Relaxed structures from a DFT study of interstitial Cl in MgZnSe2 (P-4m2)

They can include metastable forms and reference structures, such as a clean host or a free molecule. Learned potentials proposed many of the starting structures, and made any amorphous part.

A periodic cell (ClMg12Se24Zn12, charge +1), relaxed in r2SCAN+rVV10 with forces of up to 0.10 eV/Å left:
49
Lattice="-4.0806 -8.1612 -5.8158 4.0806 -8.1612 5.8158 -8.1612 4.0806 5.8158" pbc="T T T"
Zn -6.122 -6.115 -2.248
Se -1.983 -12.225 -1.687
Se -1.999 -8.163 -1.512
Se -2.017 -4.04 -1.496
Se -6.046 -8.266 -1.327
Se -6.067 -3.957 -1.335
Mg -0.093 -16.213 -0.006
Mg -8.136 -8.172 0.124
Mg -3.964 -8.203 0.128
Mg -8.174 -4.036 0.094
Mg -3.99 -4.042 0.133
Mg 0.021 -4.021 0.058
Se -2.376 -14.272 1.249
Cl 0.613 -14.245 1.321
Se -4.042 -10.321 1.521
Se 0.009 -10.319 1.466
Se -8.073 -6.087 1.548
Se 0.015 -6.137 1.466
Se -3.993 -1.939 1.549
Se 0.046 -1.913 1.508
Se -4.025 -6.124 1.554
Se -7.989 -1.985 1.567
Zn -2.011 -10.259 2.839
Zn -10.133 -6.073 2.845
Zn -6.073 -10.228 2.901
Zn -6.046 -6.121 2.943
Zn -1.974 -6.129 2.901
Zn -1.966 -1.992 2.881
Zn -5.982 -2.026 2.964
Zn -9.785 -2.011 3.143
Se 2.065 -8.21 4.146
Se -2.019 -8.228 4.176
Se -1.986 -4.04 4.191
Se -6.064 -8.187 4.271
Se -6.044 -4.08 4.307
Se -6.124 -12.208 4.372
Se -6.071 -0.01 4.389
Mg -8.159 -8.225 5.72
Mg 0.033 -8.223 5.67
Mg 0.081 -4.07 5.677
Mg -4.003 -8.171 5.767
Mg -8.091 -4.138 5.814
Mg -3.972 -4.089 5.783
Se -0.694 -6.147 7.014
Se -4.054 -6.144 7.309
Se -4.019 -2.095 7.347
Zn -6.113 -6.165 8.629
Zn -6.105 -2.065 8.625
Zn -2.229 -6.118 8.97

A periodic cell (ClMg24Se48Zn24, charge +1), relaxed in r2SCAN+rVV10:
97
Lattice="0 8.1612 11.6317 8.1612 -12.2419 0 8.1612 12.2419 0" pbc="T T T"
Mg 4.078 -4.095 0.022
Mg 8.138 -4.11 0.018
Mg 12.227 -4.043 0.004
Mg 4.063 -0.018 0.012
Mg 8.163 -0.013 0.015
Mg 8.149 8.228 0.016
Se 11.517 2.038 1.19
Cl 8.722 -10.17 1.294
Se 13.909 2.062 1.265
Se 8.141 -6.19 1.529
Se 8.152 -2.055 1.539
Se 4.08 -2.048 1.544
Se 12.246 -1.993 1.536
Se 4.185 2.054 1.497
Se 8.144 2.053 1.527
Se 4.076 6.142 1.51
Se 12.239 6.079 1.526
Se 8.155 6.154 1.508
Se 8.146 10.298 1.541
Zn 6.105 -6.103 2.891
Zn 10.205 -6.095 2.879
Zn 6.119 -2.039 2.929
Zn 10.194 -2.039 2.899
Zn 6.152 2.047 2.942
Zn 6.118 6.136 2.89
Zn 10.184 6.138 2.883
Zn 6.116 10.196 2.904
Zn 10.204 10.201 2.899
Zn 2.408 2.057 3.095
Zn 9.979 2.041 3.153
Zn 14.215 2.046 3.594
Se 6.111 -4.086 4.294
Se 10.201 -4.079 4.279
Se 2.026 0.008 4.301
Se 6.12 0.006 4.305
Se 2.031 4.108 4.29
Se 6.101 4.103 4.277
Se 10.187 4.132 4.34
Se 6.106 8.166 4.286
Se 10.18 8.168 4.275
Se 10.2 -0.037 4.36
Se 14.274 4.218 4.496
Se 6.12 12.12 4.506
Mg 8.161 -4.08 5.802
Mg 4.084 0.014 5.832
Mg 4.082 4.135 5.827
Mg 8.117 4.114 5.822
Mg 4.07 8.157 5.822
Mg 8.144 8.16 5.809
Mg 12.219 8.16 5.798
Mg 8.137 -0.001 5.855
Mg 0.057 4.111 5.911
Mg 12.169 4.102 5.932
Mg 8.22 12.238 5.94
Mg 12.185 -0.033 5.962
Se 8.17 -2.054 7.334
Se 4.066 2.08 7.313
Se 8.173 2.073 7.32
Se 8.108 6.129 7.337
Se 12.213 10.201 7.313
Se 8.195 -6.084 7.364
Se 12.23 2.047 7.401
Se 4.063 6.142 7.373
Se 12.195 6.16 7.365
Se 4.061 10.148 7.408
Se 8.16 10.165 7.371
Se 8.151 14.31 7.381
Zn 6.103 -2.045 8.647
Zn 6.121 2.099 8.663
Zn 10.136 6.101 8.704
Zn 14.279 6.095 8.669
Zn 10.201 10.196 8.729
Zn 10.209 14.335 8.723
Zn 10.176 -2.059 8.759
Zn 10.171 2.049 8.755
Zn 6.099 6.132 8.75
Zn 2.042 6.151 8.776
Zn 6.123 10.188 8.752
Zn 6.118 14.293 8.775
Se 6.132 0.033 9.979
Se 14.275 8.145 10.006
Se 10.189 12.285 10.039
Se 10.179 0.001 10.114
Se 2.036 4.105 10.138
Se 6.109 4.082 10.115
Se 10.176 4.086 10.125
Se 14.273 4.108 10.118
Se 10.152 8.128 10.055
Se 6.111 8.158 10.14
Se 6.131 12.239 10.119
Se 1.995 8.17 10.166
Mg 12.229 8.093 11.51
Mg 12.265 12.3 11.513
Mg 8.105 -0.019 11.585
Mg 16.229 8.229 11.629
Mg 4.075 12.271 11.614
Mg 8.19 12.268 11.62

A periodic cell (ClMg12Se24Zn12, charge +1), relaxed in r2SCAN+rVV10 with forces of up to 0.13 eV/Å left:
49
Lattice="-4.0806 -8.1612 -5.8158 4.0806 -8.1612 5.8158 -8.1612 4.0806 5.8158" pbc="T T T"
Zn -6.01 -6.068 -2.991
Zn -2.065 -10.059 -2.934
Se -6.011 -8.096 -1.645
Se -2.028 -4.219 -1.572
Se -6.037 -4.067 -1.576
Se -2.007 -8.109 -1.516
Se -2.152 -11.984 -1.43
Mg -8.033 -7.957 -0.165
Mg -4.06 -8.112 -0.015
Mg -12.121 -4.106 -0.043
Mg -8.016 -4.119 0.015
Mg -4.039 -4.074 -0.023
Se 0.068 -14.294 1.423
Se 0.097 -10.214 1.447
Se -0.277 -6.016 1.439
Se -3.915 -10.14 1.531
Se -4.174 -6.087 1.517
Se -8.086 -2.069 1.497
Se -4.04 -2.025 1.49
Se 0.02 -2.035 1.517
Se -8.154 -6.128 1.573
Zn -10.148 -2.107 2.822
Zn -1.875 -10.196 2.885
Zn 1.485 -5.568 2.894
Zn -6.062 -2.066 2.892
Zn -2.024 -2.044 2.901
Zn -6.128 -6.066 2.957
Zn -2.219 -6.049 2.957
Zn -5.728 -10.214 3.094
Se -2.011 -8.139 4.231
Se -5.958 -12.314 4.283
Se -6.11 -8.158 4.277
Se -2.154 -4.044 4.338
Se -6.063 -0.035 4.295
Se 2.049 -8.664 4.438
Se -6.071 -4.032 4.365
Mg -8.176 -8.187 5.746
Mg -8.163 0.085 5.727
Mg -4.033 -8.21 5.769
Mg -0.076 -8.114 5.843
Mg -8.133 -4.042 5.829
Mg -0.129 -4 5.855
Mg -4.135 -3.986 6.039
Cl -3.341 -1.779 6.865
Se -3.967 -6.202 7.308
Se 0.08 -6.074 7.3
Zn -6.043 -6.418 8.574
Zn -1.937 -6.188 8.692
Se -4.992 -3.108 8.772

A periodic cell (ClMg12Se24Zn12, atomic moments summing to 0.7 μB), relaxed in r2SCAN+rVV10 with forces of up to 0.10 eV/Å left:
49
Lattice="-4.0806 -8.1612 -5.8158 4.0806 -8.1612 5.8158 -8.1612 4.0806 5.8158" pbc="T T T"
Zn -2.35 -6.264 -2.94
Zn -6.251 -6.187 -2.859
Se -2.189 -4.202 -1.689
Se -6.183 -4.15 -1.506
Se -2.03 -12.32 -1.446
Se -6.138 -8.168 -1.394
Se -2.084 -8.167 -1.403
Mg 0.018 -12.348 0.048
Mg -8.264 -4.149 -0.024
Mg -4.095 -3.969 0.033
Mg -0.284 -3.958 0.037
Mg -0.204 -0.175 -0.017
Mg -4.046 -12.362 0.13
Mg -0.034 -8.15 0.098
Mg -4.111 -8.143 0.153
Se -2.384 -2.085 1.01
Cl -5.296 -2.059 1.201
Se -0.237 -14.433 1.48
Se -0.104 -10.263 1.498
Se -8.095 -6.165 1.54
Se -0.061 -6.04 1.503
Se -8.539 -2.123 1.49
Se -4.132 -10.26 1.576
Se -4.057 -6.02 1.578
Se 0.433 -2.054 1.65
Zn 1.947 -10.259 2.841
Zn -6.181 -10.263 2.942
Zn -6.086 -6.15 2.928
Zn -2.099 -10.256 2.952
Zn -2.02 -6.13 2.955
Zn -6.744 -2.064 3.122
Zn -9.896 -6.148 3.177
Zn -1.599 -2.062 3.241
Se 1.959 -8.139 4.099
Se -6.251 -12.319 4.289
Se -6.137 -8.2 4.291
Se -2.031 -8.185 4.284
Se -6.191 -4.099 4.323
Se -6.319 -0.021 4.339
Se -1.99 -4.137 4.411
Mg 0.051 -8.345 5.832
Mg -4.086 -8.24 5.8
Mg -4.114 -4.082 5.82
Mg -4.204 -0.042 5.808
Se -4.166 -6.172 7.278
Se -4.104 -2.049 7.327
Se -0.099 -6.308 7.383
Zn -6.16 -2.001 8.645
Zn -2.172 -6.178 8.701

A periodic cell (ClMg12Se24Zn12, charge +2, net moment 1 μB), relaxed in HSE06:
49
Lattice="-4.0806 -8.1612 -5.8158 4.0806 -8.1612 5.8158 -8.1612 4.0806 5.8158" pbc="T T T"
Zn -6.257 -6.095 -2.977
Zn -2.431 -6.149 -2.866
Se -2.117 -12.246 -1.602
Se -2.108 -8.194 -1.6
Se -6.168 -8.147 -1.617
Se -2.057 -4.125 -1.616
Se -6.229 -4.09 -1.539
Mg -0.118 -12.266 -0.07
Mg -4.152 -8.151 -0.072
Mg -0.048 -4.219 -0.067
Mg -4.134 -4.112 -0.127
Mg -8.304 -4.019 -0.138
Mg -8.12 -8.028 -0.013
Mg -0.299 -8.272 0.198
Cl -8.636 -1.971 1.136
Se -3.771 -1.956 1.207
Se -0.179 -14.326 1.41
Se -4.171 -10.175 1.445
Se -4.109 -6.098 1.44
Se 0.055 -2.116 1.375
Se -0.093 -6.159 1.531
Se -8.21 -5.97 1.465
Se -0.143 -10.343 1.569
Zn -6.156 -6.284 2.686
Zn -6.227 -10.172 2.773
Zn 1.941 -10.22 2.842
Zn -10.238 -6.162 2.839
Zn 1.986 -6.106 2.834
Zn -1.874 -2.02 2.837
Zn -5.346 -1.399 2.767
Zn -2.19 -10.236 2.889
Zn -2.126 -6.117 2.904
Se -7.115 -2.657 3.798
Se 2.028 -8.162 4.146
Se -6.243 -12.168 4.183
Se -6.26 -8.172 4.198
Se -2.136 -4.038 4.211
Se -2.138 -8.179 4.251
Se -6.102 0.277 4.278
Se -6.263 -4.633 4.635
Mg -4.214 -8.123 5.65
Mg -0.006 -8.016 5.598
Mg 3.991 -8.217 5.731
Mg -0.071 -4.02 5.712
Mg -4.017 -4.066 5.88
Se -0.085 -6.07 7.216
Se -4.188 -1.956 7.213
Se -4.18 -6.181 7.262
Zn -2.115 -5.928 8.536

A periodic cell (ClMg12Se24Zn12, charge +1), relaxed in HSE06 with forces of up to 0.12 eV/Å left:
49
Lattice="-4.0806 -8.1612 -5.8158 4.0806 -8.1612 5.8158 -8.1612 4.0806 5.8158" pbc="T T T"
Zn -6.075 -6.121 -2.211
Se -2.011 -12.228 -1.673
Se -2.007 -8.171 -1.494
Se -2.012 -4.036 -1.489
Se -6.053 -8.285 -1.287
Se -6.077 -3.95 -1.296
Mg -0.053 -12.319 -0.066
Mg 0.031 -4.009 0.047
Mg -8.157 -8.173 0.135
Mg -3.962 -8.211 0.148
Mg -8.208 -4.029 0.096
Mg -3.982 -4.041 0.141
Se -2.197 -14.276 1.251
Cl 0.718 -14.255 1.268
Se 0.004 -6.128 1.449
Se -4.051 -10.324 1.53
Se 0.018 -10.32 1.472
Se -8.092 -6.082 1.538
Se -3.987 -1.937 1.54
Se 0.043 -1.911 1.499
Se -4.054 -6.123 1.55
Se -7.979 -1.985 1.565
Zn -2.007 -10.272 2.848
Zn -10.145 -6.074 2.849
Zn -6.09 -10.22 2.918
Zn -1.991 -6.127 2.882
Zn -1.962 -1.988 2.884
Zn -6.075 -6.12 2.952
Zn -5.973 -2.027 2.964
Zn -9.777 -2.018 3.153
Se 2.051 -8.203 4.148
Se -2.066 -8.219 4.178
Se -2.031 -4.049 4.195
Se -6.114 -8.178 4.289
Se -6.064 -4.078 4.319
Se -6.149 -12.218 4.367
Se -6.065 0.001 4.375
Mg -0.004 -8.266 5.619
Mg 0.035 -4.02 5.636
Mg -4.047 -8.177 5.769
Mg 3.951 -8.043 5.82
Mg -8.104 -4.144 5.826
Mg -4.002 -4.087 5.792
Se -0.497 -6.145 6.973
Se -4.015 -6.146 7.297
Se -4.035 -2.095 7.348
Zn -6.081 -6.166 8.623
Zn -6.124 -2.06 8.624
Zn -2.161 -6.111 8.911

A periodic cell (ClMg12Se24Zn12, net moment 1 μB), relaxed in HSE06:
49
Lattice="-4.0806 -8.1612 -5.8158 4.0806 -8.1612 5.8158 -8.1612 4.0806 5.8158" pbc="T T T"
Zn -6.061 -6.159 -2.947
Zn -2.416 -10.222 -2.611
Se -6.063 -4.106 -1.576
Se -6.171 -8.164 -1.497
Se -1.955 -4.126 -1.538
Se -2.014 -12.287 -1.425
Se -2.064 -8.133 -1.447
Mg -8.17 -4.23 -0.091
Mg -4.122 -8.097 0.04
Mg -8.269 -8.005 -0.007
Mg -12.034 -4.196 0.004
Mg -4.014 -4.144 -0.042
Mg -4.047 -12.253 0.094
Se -9.785 -6.08 0.967
Cl -6.918 -6.1 1.146
Se -8.202 -2.193 1.433
Se 0.053 -14.344 1.469
Se -3.971 -10.152 1.499
Se 0.085 -10.214 1.528
Se 0.198 -6.118 1.516
Se -4.148 -2.116 1.477
Se -3.706 -6.105 1.567
Se -0.36 -2.08 1.582
Zn -6.039 -10.149 2.803
Zn -6.195 -2.116 2.808
Zn -1.947 -10.207 2.911
Zn -10.188 -2.067 2.88
Zn -1.742 -6.129 2.989
Zn -5.567 -6.107 3.125
Zn -2.321 -2.083 3.077
Se -6.07 -12.201 4.092
Se -6.139 -0.088 4.14
Se -6.031 -8.174 4.294
Se -1.912 -8.192 4.328
Se 2.198 -8.192 4.303
Se -6.084 -4.073 4.32
Se -2.012 -4.113 4.404
Mg -3.984 -8.253 5.815
Mg -8.075 -8.166 5.835
Mg 0.149 -8.218 5.813
Mg -8.138 -4.102 5.84
Mg -8.058 0.027 5.822
Mg -4.072 -4.035 5.891
Se -4.062 -6.165 7.273
Se 0.058 -6.183 7.317
Se -4.016 -1.908 7.292
Zn -2.021 -6.161 8.645
Zn -6.038 -6.151 8.738
Zn -5.975 -2.062 8.759

A periodic cell (ClMg12Se24Zn12, charge -1), relaxed in HSE06:
49
Lattice="-4.0806 -8.1612 -5.8158 4.0806 -8.1612 5.8158 -8.1612 4.0806 5.8158" pbc="T T T"
Zn -6.153 -6.11 -2.861
Zn -2.043 -10.185 -2.809
Se -2.06 -12.256 -1.486
Se -5.983 -8.311 -1.548
Se -2.031 -8.115 -1.476
Se -2.033 -4.078 -1.547
Se -6.005 -3.914 -1.544
Cl -8.169 -6.123 -1.327
Mg -0.01 -12.252 0.014
Mg -4.058 -8.17 0.038
Mg -8.173 -8.102 -0.049
Mg -8.192 -4.147 -0.047
Mg -4.047 -4.058 -0.005
Se -0.018 -14.274 1.548
Se -4.092 -10.202 1.541
Se 0.029 -10.17 1.471
Se -4.12 -6.103 1.522
Se -0.028 -6.118 1.544
Se -8.183 -2.11 1.479
Se 0.068 -2.063 1.479
Se -4.052 -2.035 1.508
Se -8.157 -6.126 1.758
Zn -6.139 -2.14 2.842
Zn -1.971 -2.091 2.85
Zn -6.179 -10.123 2.89
Zn -2.002 -10.134 2.861
Zn -2.082 -6.112 2.9
Zn 2.028 -6.109 2.909
Zn -10.199 -2.042 2.891
Zn -6.111 -6.128 3.011
Se -6.238 -0.181 4.232
Se -6.28 -12.101 4.256
Se 2.019 -8.176 4.259
Se -2.072 -8.135 4.272
Se -6.066 -4.08 4.334
Se -2.056 -4.088 4.273
Se -6.103 -8.164 4.357
Mg -4.061 -8.19 5.849
Mg -0.021 -8.191 5.756
Mg 4.023 -8.135 5.831
Mg -0.033 -4.053 5.798
Mg -8.125 -4.041 5.798
Mg -8.171 -0.036 5.797
Mg -4.046 -4.054 5.853
Se 0.004 -6.132 7.183
Se -4.059 -6.125 7.326
Se -4.119 -1.975 7.306
Zn -6.101 -6.127 8.689
Zn -1.998 -6.136 8.751

A periodic cell (ClMg12Se24Zn12, net moment 1 μB), relaxed in HSE06:
49
Lattice="-4.0806 -8.1612 -5.8158 4.0806 -8.1612 5.8158 -8.1612 4.0806 5.8158" pbc="T T T"
Zn -6.131 -6.111 -2.493
Se -2.02 -12.191 -1.723
Se -1.978 -8.162 -1.494
Se -2.026 -4.053 -1.468
Se -6.078 -8.212 -1.381
Se -6.131 -4.007 -1.384
Mg -0.104 -12.445 -0.014
Mg -0.183 -16.084 0.059
Mg -3.995 -8.19 0.085
Mg -8.145 -8.15 0.105
Mg -4.048 -4.056 0.093
Mg -8.234 -4.019 0.058
Mg 0.004 -4.007 0.08
Se -1.927 -14.243 0.998
Se -0.073 -10.355 1.442
Se -4.083 -10.298 1.498
Se -8.082 -6.063 1.526
Se -4.051 -6.125 1.545
Se -0.015 -6.142 1.46
Se -3.934 -1.959 1.518
Se 0.038 -1.873 1.475
Se -7.841 -2.004 1.567
Zn 1.937 -10.266 2.822
Zn -10.153 -6.049 2.821
Zn -6.107 -10.225 2.916
Zn -2.063 -10.237 2.862
Zn -2.001 -6.135 2.916
Zn -1.933 -2.016 2.905
Zn -6.071 -6.13 2.956
Zn -5.875 -2.024 2.99
Zn -9.659 -2.01 3.16
Se 2.004 -8.23 4.139
Se -2.031 -8.214 4.231
Se -1.961 -4.059 4.24
Se -6.142 -8.18 4.298
Se -6.025 -4.088 4.334
Se -6.223 -12.214 4.379
Se -6.1 -0.009 4.412
Mg -4.053 -8.184 5.784
Mg 0.035 -8.109 5.753
Mg -8.085 -4.162 5.831
Mg 0.115 -4.166 5.755
Mg -3.957 -4.128 5.822
Cl -7.052 -10.172 7.067
Se -0.675 -6.13 7.154
Se -4.182 -6.172 7.326
Se -4.046 -2.083 7.324
Zn -6.131 -2.067 8.639
Zn -2.318 -6.121 8.936

A periodic cell (ClMg12Se24Zn12, charge +2, net moment 1 μB), relaxed in DD-RSH-CAM with forces of up to 0.25 eV/Å left:
49
Lattice="-4.0806 -8.1612 -5.8158 4.0806 -8.1612 5.8158 -8.1612 4.0806 5.8158" pbc="T T T"
Zn -6.257 -6.092 -2.978
Zn -2.408 -6.153 -2.879
Se -2.118 -12.246 -1.587
Se -2.112 -8.196 -1.584
Se -6.173 -8.146 -1.604
Se -2.058 -4.128 -1.605
Se -6.229 -4.088 -1.519
Mg -0.12 -12.269 -0.068
Mg -4.154 -8.153 -0.073
Mg -0.057 -4.214 -0.065
Mg -4.131 -4.112 -0.128
Mg -8.305 -4.015 -0.134
Mg -8.124 -8.024 -0.013
Mg -0.307 -8.278 0.199
Cl -8.614 -1.973 1.137
Se -3.764 -1.958 1.183
Se -0.173 -14.327 1.4
Se -4.174 -10.175 1.431
Se -4.108 -6.098 1.424
Se 0.056 -2.115 1.359
Se -0.091 -6.162 1.511
Se -8.21 -5.965 1.452
Se -0.144 -10.347 1.559
Zn -6.156 -6.271 2.691
Zn -6.23 -10.168 2.777
Zn 1.942 -10.223 2.844
Zn -10.239 -6.161 2.839
Zn 1.987 -6.104 2.832
Zn -1.874 -2.021 2.832
Zn -5.34 -1.397 2.756
Zn -2.192 -10.237 2.891
Zn -2.125 -6.118 2.903
Se -7.125 -2.663 3.795
Se -6.242 -12.167 4.199
Se -6.26 -8.164 4.215
Se 2.031 -8.16 4.156
Se -2.135 -4.039 4.226
Se -2.14 -8.181 4.27
Se -6.109 0.261 4.301
Se -6.271 -4.601 4.642
Mg -0.002 -8.018 5.594
Mg 3.991 -8.215 5.731
Mg -4.215 -8.129 5.655
Mg -0.071 -4.022 5.713
Mg -4.02 -4.067 5.875
Se -4.181 -6.182 7.245
Se -0.089 -6.074 7.202
Se -4.188 -1.955 7.192
Zn -2.117 -5.938 8.546

A periodic cell (ClMg12Se24Zn12, charge +1), relaxed in DD-RSH-CAM with forces of up to 0.21 eV/Å left:
49
Lattice="-4.0806 -8.1612 -5.8158 4.0806 -8.1612 5.8158 -8.1612 4.0806 5.8158" pbc="T T T"
Zn -6.069 -6.121 -2.198
Se -2.009 -12.226 -1.664
Se -2.008 -8.171 -1.479
Se -2.013 -4.035 -1.474
Se -6.053 -8.292 -1.268
Se -6.077 -3.943 -1.277
Mg -0.055 -12.322 -0.063
Mg 0.03 -4.008 0.048
Mg -8.157 -8.177 0.136
Mg -3.962 -8.212 0.148
Mg -8.208 -4.025 0.097
Mg -3.982 -4.039 0.14
Se -2.201 -14.276 1.258
Cl 0.701 -14.254 1.265
Se 0.002 -6.128 1.432
Se -4.05 -10.324 1.514
Se 0.019 -10.321 1.457
Se -8.091 -6.082 1.52
Se -4.054 -6.123 1.534
Se -3.987 -1.937 1.525
Se 0.043 -1.91 1.483
Se -7.986 -1.983 1.553
Zn -2.006 -10.275 2.847
Zn -10.145 -6.07 2.847
Zn -6.089 -10.22 2.917
Zn -1.992 -6.128 2.883
Zn -1.962 -1.985 2.884
Zn -6.075 -6.121 2.951
Zn -5.974 -2.027 2.962
Zn -9.797 -2.017 3.142
Se -2.068 -8.221 4.189
Se 2.052 -8.208 4.157
Se -2.033 -4.047 4.207
Se -6.116 -8.18 4.306
Se -6.066 -4.078 4.332
Se -6.15 -12.214 4.385
Se -6.065 0.002 4.389
Mg -0.003 -8.268 5.616
Mg 0.036 -4.019 5.633
Mg -4.047 -8.178 5.769
Mg 3.948 -8.04 5.822
Mg -8.105 -4.146 5.826
Mg -4.003 -4.087 5.791
Se -0.472 -6.146 6.963
Se -4.002 -6.146 7.28
Se -4.035 -2.097 7.336
Zn -6.076 -6.17 8.617
Zn -6.126 -2.061 8.624
Zn -2.148 -6.108 8.909

A periodic cell (ClMg12Se24Zn12, net moment 1 μB), relaxed in DD-RSH-CAM with forces of up to 0.12 eV/Å left:
49
Lattice="-4.0806 -8.1612 -5.8158 4.0806 -8.1612 5.8158 -8.1612 4.0806 5.8158" pbc="T T T"
Zn -6.058 -6.16 -2.948
Zn -2.423 -10.222 -2.596
Se -6.063 -4.109 -1.56
Se -6.169 -8.162 -1.482
Se -1.957 -4.126 -1.525
Se -2.012 -12.294 -1.407
Se -2.06 -8.127 -1.43
Mg -8.171 -4.231 -0.091
Mg -4.12 -8.095 0.041
Mg -8.269 -8.002 -0.007
Mg -12.034 -4.191 0
Mg -4.015 -4.144 -0.04
Mg -4.047 -12.255 0.096
Se -9.776 -6.08 0.977
Cl -6.932 -6.098 1.145
Se -8.202 -2.195 1.415
Se 0.055 -14.343 1.454
Se -3.972 -10.153 1.483
Se 0.083 -10.214 1.514
Se 0.199 -6.119 1.501
Se -4.146 -2.115 1.462
Se -3.709 -6.104 1.554
Se -0.349 -2.081 1.559
Zn -6.041 -10.143 2.801
Zn -6.195 -2.121 2.806
Zn -1.949 -10.208 2.912
Zn -10.185 -2.067 2.879
Zn -1.743 -6.128 2.988
Zn -5.579 -6.106 3.117
Zn -2.313 -2.082 3.072
Se -6.07 -12.198 4.099
Se -6.138 -0.091 4.151
Se -6.032 -8.173 4.31
Se -1.914 -8.192 4.341
Se 2.195 -8.194 4.318
Se -6.083 -4.072 4.337
Se -2.011 -4.112 4.418
Mg -3.985 -8.254 5.815
Mg -8.073 -8.167 5.836
Mg 0.147 -8.219 5.813
Mg -8.135 -4.102 5.841
Mg -8.059 0.02 5.818
Mg -4.071 -4.035 5.893
Se -4.062 -6.165 7.258
Se 0.059 -6.184 7.304
Se -4.017 -1.907 7.275
Zn -2.021 -6.161 8.644
Zn -6.039 -6.151 8.736
Zn -5.974 -2.063 8.759

A periodic cell (ClMg12Se24Zn12, charge -1), relaxed in DD-RSH-CAM with forces of up to 0.10 eV/Å left:
49
Lattice="-4.0806 -8.1612 -5.8158 4.0806 -8.1612 5.8158 -8.1612 4.0806 5.8158" pbc="T T T"
Zn -6.158 -6.109 -2.855
Zn -2.049 -10.184 -2.809
Se -2.059 -12.255 -1.473
Se -5.978 -8.311 -1.533
Se -2.029 -8.114 -1.461
Se -2.033 -4.08 -1.533
Se -6.001 -3.913 -1.529
Cl -8.17 -6.123 -1.338
Mg -8.173 -8.092 -0.058
Mg -8.192 -4.158 -0.055
Mg -0.011 -12.253 0.016
Mg -4.056 -8.17 0.039
Mg -4.045 -4.057 -0.005
Se -0.024 -14.273 1.538
Se -4.092 -10.204 1.527
Se 0.03 -10.171 1.458
Se -4.117 -6.103 1.506
Se -0.028 -6.119 1.532
Se -8.184 -2.117 1.459
Se 0.064 -2.062 1.463
Se -4.051 -2.033 1.494
Se -8.158 -6.125 1.75
Zn -6.14 -2.142 2.839
Zn -6.18 -10.121 2.887
Zn -2.003 -10.135 2.861
Zn -2.082 -6.112 2.902
Zn 2.031 -6.109 2.908
Zn -1.973 -2.091 2.851
Zn -10.199 -2.043 2.888
Zn -6.106 -6.128 3.012
Se -6.243 -0.183 4.245
Se -6.285 -12.099 4.27
Se 2.018 -8.176 4.272
Se -2.073 -8.136 4.288
Se -6.065 -4.08 4.349
Se -2.056 -4.088 4.289
Se -6.103 -8.164 4.373
Mg -0.021 -8.19 5.756
Mg 4.019 -8.133 5.832
Mg -0.032 -4.056 5.799
Mg -8.124 -4.041 5.799
Mg -8.173 -0.037 5.798
Mg -4.06 -8.191 5.851
Mg -4.045 -4.053 5.855
Se 0.004 -6.133 7.171
Se -4.053 -6.125 7.315
Se -4.118 -1.968 7.285
Zn -6.099 -6.128 8.689
Zn -1.995 -6.135 8.756

A periodic cell (ClMg12Se24Zn12, net moment 1 μB), relaxed in DD-RSH-CAM:
49
Lattice="-4.0806 -8.1612 -5.8158 4.0806 -8.1612 5.8158 -8.1612 4.0806 5.8158" pbc="T T T"
Zn -6.136 -6.111 -2.485
Se -2.019 -12.186 -1.717
Se -1.98 -8.161 -1.478
Se -2.026 -4.053 -1.451
Se -6.077 -8.217 -1.364
Se -6.129 -4.002 -1.367
Mg -0.108 -12.45 -0.012
Mg -0.186 -16.079 0.06
Mg -8.145 -8.152 0.106
Mg -3.996 -8.192 0.086
Mg -4.048 -4.055 0.094
Mg -8.233 -4.017 0.059
Mg 0.004 -4.007 0.082
Se -1.926 -14.243 0.999
Se -0.073 -10.358 1.425
Se -0.016 -6.143 1.445
Se -4.08 -10.299 1.481
Se -8.082 -6.064 1.509
Se -4.051 -6.125 1.53
Se -3.932 -1.958 1.501
Se 0.036 -1.87 1.458
Se -7.844 -2.003 1.554
Zn 1.939 -10.272 2.818
Zn -10.155 -6.042 2.818
Zn -6.105 -10.225 2.914
Zn -2.062 -10.239 2.861
Zn -2.002 -6.135 2.917
Zn -1.933 -2.015 2.906
Zn -6.073 -6.132 2.957
Zn -5.874 -2.023 2.989
Zn -9.671 -2.009 3.152
Se 2.006 -8.236 4.146
Se -2.031 -8.215 4.244
Se -6.144 -8.183 4.314
Se -6.027 -4.088 4.347
Se -1.961 -4.059 4.254
Se -6.223 -12.209 4.396
Se -6.1 -0.01 4.427
Mg -4.053 -8.186 5.783
Mg 0.038 -8.111 5.75
Mg -8.087 -4.164 5.832
Mg 0.119 -4.167 5.752
Mg -3.959 -4.127 5.821
Cl -7.065 -10.172 7.068
Se -0.659 -6.131 7.145
Se -4.175 -6.172 7.309
Se -4.046 -2.084 7.311
Zn -6.132 -2.068 8.639
Zn -2.313 -6.118 8.938

A periodic cell (ClMg12Se24Zn12, charge -1), relaxed in HSE06:
49
Lattice="-4.0806 -8.1612 -5.8158 4.0806 -8.1612 5.8158 -8.1612 4.0806 5.8158" pbc="T T T"
Zn -6.149 -6.138 -3.01
Zn -2.09 -10.244 -2.875
Zn -2.121 -6.061 -2.87
Se -6.12 -4.092 -1.755
Se -2.057 -12.268 -1.467
Se -2.03 -8.157 -1.538
Se -6.113 -8.099 -1.495
Se -2.099 -4.041 -1.463
Mg -4.053 -8.158 -0.02
Mg -0.021 -8.122 0.02
Mg -12.201 -4.108 -0.014
Mg -8.113 -4.089 0.031
Mg -0.02 -4.073 0.002
Mg -4.151 -4.065 0.052
Cl -6.137 -4.081 1.317
Se -0.015 -14.309 1.472
Se -4.116 -10.193 1.483
Se 0.029 -10.182 1.494
Se -8.305 -6.277 1.535
Se 0.045 -6.089 1.544
Se -0.004 -2.045 1.525
Se -8.333 -1.907 1.534
Se -3.91 -6.233 1.56
Se -3.947 -1.897 1.574
Zn -2.049 -10.205 2.813
Zn -6.104 -10.194 2.937
Zn -6.125 -6.085 2.862
Zn -6.143 -2.067 2.864
Zn -1.956 -6.166 2.962
Zn -1.99 -1.983 2.962
Se -6.081 -12.247 4.304
Se -2.012 -8.226 4.314
Se 2.086 -8.152 4.269
Se -6.13 -8.143 4.28
Se -2.036 -4.072 4.3
Se -6.152 -0.02 4.294
Se -6.115 -4.08 4.437
Mg -8.148 -8.159 5.821
Mg 0.048 -8.158 5.786
Mg -4.093 -8.121 5.794
Mg -0.027 -4.092 5.836
Mg -4.106 -0.054 5.791
Mg -4.052 -4.089 5.856
Se -0.06 -6.143 7.306
Se -4.068 -6.12 7.361
Se -4.04 -2.053 7.356
Zn -6.116 -6.123 8.725
Zn -6.078 -2.024 8.72
Zn -2.039 -6.137 8.757
